Calculated properties

* polar orthorhombic (Pca21) Hf0.5Zr0.5O2 with Tm on 12.5% of the cation sites and compensating vacancies on 3.12% of the O sites, stress-free, one quasi-random Hf14Zr14Tm4O62 cell, uniform polarization reversal with the polar and spacer layers swapping roles: HSE06 on r2SCAN+rVV10 geometries (remark: 4f levels left out) computed band gap (at the transition state) 5.26 eV
* polar orthorhombic (Pca21) HfO2 with Y on 6.25% of the cation sites and Nb on 6.25% of the cation sites, (001) film at +2% biaxial strain, one quasi-random Hf28Y2Nb2O64 cell, uniform polarization reversal with oxygen crossing the cation planes, through Pbcm: r2SCAN+rVV10 (remark: not checked against measurements) switching barrier 163.4 meV per formula unit, energy of the reversed state relative to the start, with the dopants left in place 1.2 meV per formula unit, spontaneous polarization (half the charge switched along c) 71.1 μC/cm²
* alpha-quartz silica, C–Zr defect pair (CO–ZrSi), charge +1, spin 1/2, about C1 symmetry, nucleus: Si with 4 O at 1.59 to 1.65 Å, 2.73 Å from the atom with the most spin: DD-PBE0 on HSE06 geometries (remark: a lower, rearranged state exists; the isotropic part lacks core polarization) isotropic ²⁹Si hyperfine coupling a -3.43 MHz, axial ²⁹Si hyperfine coupling b (A∥ = a + 2b) -1.37 MHz
* the gas-phase ion-pair formation e⁻ + Ni(EtCp)H → Ni(EtCp)⁺ + H⁻ + e⁻: CCSD(T)//ωB97X-D3(BJ) (remark: not checked against measurements; a ground state's spin is unsure) thermochemical threshold energy at 0 K 8.80 eV
* clean amorphous Al2O3, surface Al atom (bonded to 5 O; 2.4 Å below the adsorbate-free surface's top heavy atom; one of 2 alike) beside intact adsorbed pyridine, adsorbate coverage of 0.90 per nm²: HSE06 ΔSCF on r2SCAN+rVV10 geometries (remark: one small patch, and a learned potential made the glass; its calibration, in a metal, may not carry over; a bond of the surface opens) core-level Al 2p3/2 binding energy (from the vacuum level of the adsorbate-free surface, calibrated to one measured line) 80.10 eV
* silicon, Pt–Sb defect pair (PtSi–SbSi), charge 0, spin 1/2, about Cs symmetry, nucleus: Si with 1 Pt at 2.30 Å and 3 Si at 2.32 to 2.41 Å, 2.3 Å from the atom with the most spin, mean of 2 alike: r2SCAN on HSE06 geometries (remark: rough, as it's sensitive to the k-mesh; the isotropic part lacks core polarization) isotropic ²⁹Si hyperfine coupling a -12.0 MHz, axial ²⁹Si hyperfine coupling b (A∥ = a + 2b) -4.51 MHz
* surface-fluorinated rutile-type GeO2(110) with initial F densities of 5.6 nm⁻² (terminal) and 5.6 nm⁻² (bridging), after HF adsorption to 3.7 nm⁻², surface unit cell of 1.07 nm²: HSE06//r2SCAN+rVV10 (remark: a rebuilt layer, which a real surface needn't reach; sensitive to the slab's thickness) highest occupied level of the slab's upper half (relative to vacuum) -10.41 eV, lowest unoccupied level of the slab's upper half (relative to vacuum) -6.30 eV
* amorphous indium gallium zinc oxide with an atomic ratio of In:Ga:Zn = 3:2:1, O atom (bonded to 2 In and 1 Ga; 3.46 Å from the defect) at interstitial H (charge -1; as a hydroxyl; nearest metals Ga at 2.4 Å, Ga at 2.5 Å, Zn at 2.5 Å, In at 2.7 Å and In at 2.7 Å): LAK on r2SCAN geometries (remark: such values missed their lab check; a learned potential made the glass; it may ionize in a larger cell; metals trap two of the electrons, and in HSE06 such forms are almost never as stable as charge +1) quadrupole coupling C_Q of ¹⁷O 4.03 MHz
* m-hafnium oxide, Ba–Nb defect pair (BaHf–NbHf), charge 0, spin 1/2, about C1 symmetry, nucleus: Nb with 7 O at 1.82 to 2.28 Å, part of the defect, 4.68 Å from the atom with the most spin: hybrid DFT (HSE06) (remark: transition-metal guests' couplings missed their lab check; this charge is never the stable one) principal ⁹³Nb hyperfine value (smallest in size) -0.07 MHz, principal ⁹³Nb hyperfine value (middle in size) -0.62 MHz, principal ⁹³Nb hyperfine value (largest in size) -0.76 MHz, core-polarization part of the isotropic ⁹³Nb hyperfine coupling 0.01 MHz
* C (Fd-3m), Mn on C's site, charge +1, spin 1, about C3v symmetry, nucleus: C with 4 C at 1.54 Å, 3.56 Å from the atom with the most spin, mean of 6 alike: r2SCAN on HSE06 geometries (remark: in a test radical the isotropic part was over 25% off the all-electron value) isotropic ¹³C hyperfine coupling a 0.27 MHz, axial ¹³C hyperfine coupling b (A∥ = a + 2b) 0.49 MHz
* gaseous MoI4, name: molybdenum tetraiodide: binary-encounter-Bethe (BEB) theory on G0W0 levels//ωB97X-D3(BJ) (remark: not checked against measurements) total electron-impact ionization cross section at 10 eV 0.616 Å², total electron-impact ionization cross section at 12 eV 3.35 Å², total electron-impact ionization cross section at 15 eV 9.09 Å², total electron-impact ionization cross section at 20 eV 16.0 Å², total electron-impact ionization cross section at 30 eV 23.7 Å², total electron-impact ionization cross section at 50 eV 27.7 Å²
* amorphous TiSi2O6, reaction Si-O + NH3 → Si-NH2 + H-O of one molecule with one Si-O bond, at one 1.61 Å bond picked for a low product, with the attacked Si bonded to 4 O, and the leaving O to 1 Si and 1 Ti at an angle of 159° to the bond: transition-state theory on r2SCAN+rVV10 (remark: not checked against measurements; a learned potential made the glass; other bonds change too; the highest of 3 saddles; rough, as the saddle's unstable mode wasn't resolved; no tunnelling or back reaction) log10 of the prefactor in s⁻¹ (including the zero-point term, 25 °C) 14.5, log10 of the prefactor in s⁻¹ (including the zero-point term, 400 °C) 13.5, log10 of the prefactor in s⁻¹ (including the zero-point term, 900 °C) 13.2
* aluminum nitride, Ge–Zn defect pair (GeAl–ZnAl), charge +1, spin 1/2, about C1 symmetry, nucleus: Al with 4 N at 1.87 to 1.90 Å, 1.9 Å from the atom with the most spin, the higher in isotropic coupling's size of 2 such: hybrid DFT (HSE06) quadrupole coupling eQVzz/h of ²⁷Al 4.82 MHz, field-gradient asymmetry η 0.53, net spin on the atom (in its Voronoi cell) -0.003 electrons, net s spin on the atom (in its PAW sphere) -0.003 electrons, net p spin on the atom (in its PAW sphere) -0.004 electrons, net d spin on the atom (in its PAW sphere) 0.003 electrons
* shorted FeCAP made of (001)-oriented Pca21 HfO2 and (111)-oriented, tantalum-terminated TaC electrodes, monodomain film of 8 cation layers, rocksalt TaC electrodes strained to the film lattice, sharp interfaces, P relative to cubic fluorite: RPBE on r2SCAN+rVV10 geometries (remark: the same calculation in r2SCAN+rVV10 missed its lab check; includes any change in the interface's bonding) change in the electron barrier on polarization switching (pointing away from the electrode minus toward it) -0.80 eV
* 4H-silicon carbide, F-on-C substitution adjacent to a vanadium-on-Si substitution, 4H polytype, charge +2, spin 1, on the hexagonal site of C and the quasi-cubic site of Si, about C1 symmetry, nucleus: Si with 4 C at 1.85 to 1.91 Å, 3.1 Å from the atom with the most spin, mean of 2 alike: hybrid DFT (HSE06) (remark: the isotropic part lacks core polarization) principal ²⁹Si hyperfine value (smallest in size) -11.9 MHz, principal ²⁹Si hyperfine value (middle in size) -12.2 MHz, principal ²⁹Si hyperfine value (largest in size) -14.7 MHz
* Nb substituting for Rh at the Σ3 (112)[1-10] symmetric tilt grain boundary in RhAl with the CsCl structure, one segregated atom for every 0.87 nm² of boundary: DFT (PBEsol) (remark: not checked against measurements) Rice-Wang change in the work of separation per solute atom (negative if embrittling) (solute left where the cleavage finds it) 0.57 eV
* transition state 2 for aqueous-phase rupture of the Si–N bond by H₂O with NH3 assistance in a Si(CH3)3-NHSiH3 cluster representing SiCN, 3 further explicit waters, etchant at 1 mol/L, associative path; at this point: Si-N breaks and H transfer: ωB97M-V/SMD//B3LYP-D4 Si-N Wiberg bond order (bond to the leaving group) 0.45, intrinsic atomic orbital charge on the central Si 1.46 e, intrinsic atomic orbital charge on the leaving N -1.10 e
* (111)-oriented TiN with one NH on every N site of the next growth layer, intact adsorbed O2, adsorbate coverage of 1.08 per nm²: r2SCAN on r2SCAN+rVV10 geometries (remark: an idealized termination; a bond of the surface opens) work function with the adsorbate 4.15 eV
* reaction CoCp(CO)2* → Co(CO)2* + (Cp)* on Co/Si-terminated CoSi(100) precovered with 14.1 Si per nm², 1.56 nm² surface supercell: rev-vdW-DF2 (remark: this method missed its lab check on clean surfaces' barriers; the barrier may be too high, as the path starts above the reactants' lowest state; the surface itself rearranges; DFT didn't follow the whole path) energy of the transition state relative to the gas-phase reactant -0.73 eV
* indium phosphide, Pt-on-In substitution (PtIn), overall spin moment 2 μB when the defect charge is +1, 3 μB when it is 0: hybrid DFT (HSE06) (remark: the spin is unsure; such energies were too low in their lab check) vertical emission energy if radiative (electron capture at charge +1) 0.91 eV, vertical photoionization energy (electron release from charge 0) 1.19 eV, vertical emission energy if radiative (hole capture at charge 0) 0.16 eV, vertical photoionization energy (hole release from charge +1) 0.44 eV
* B1 lead selenide, F interstitial (F(i)): HSE06 + a hydrogenic model with r2SCAN's band mass (remark: a lower state may be missing; spin-orbit coupling matters here, and is left out; this method missed its lab check) transition level above valence band (0/-1) 0.00 eV, transition level below conduction band (0/-1) 0.72 eV
* amorphous InGaZnO4 with 6.9 OH/nm², band of the O-H stretch of weakly hydrogen-bonded OH bonded to Ga (one mode per cell) at the reacting site before the step O-SiH2(NHtBu)* + H2O → O-SiH2(OH)* + tBuNH2 (earlier: SiH2(NHtBu)2 binds at O-H and loses NHtBu as tBuNH2), 1.2 nm² supercell: DFT (PBEsol) (remark: such values missed their lab check in r2SCAN+rVV10; one small patch, and a learned potential made the glass) harmonic wavenumber 3683 cm-1
* S_O defect near the amorphous HfO2/1L MoS2 interface, d = 1.2 Å from interface 1 into a-HfO2, local coordination 3 × Hf: r2SCAN+rVV10 (remark: one site in one model; shallow levels aren't counted; includes a wider rearrangement of the stack; a charge that is stable in HSE06 wasn't tried in r2SCAN) stable charge with the Fermi level at the VBM of monolayer MoS2 2 e, stable charge with the Fermi level at the CBM of monolayer MoS2 0.00 e
* O at the Σ3 (112)[1-10] symmetric tilt grain boundary in bcc Ta, one solute atom per 0.80 nm²: DFT (r2SCAN) (remark: not checked against measurements; the host has moments that may be an artifact) free-surface segregation energy from an interstitial site in bulk Ta (negative if bound) (solute at its most stable site on either fracture surface) -1.25 eV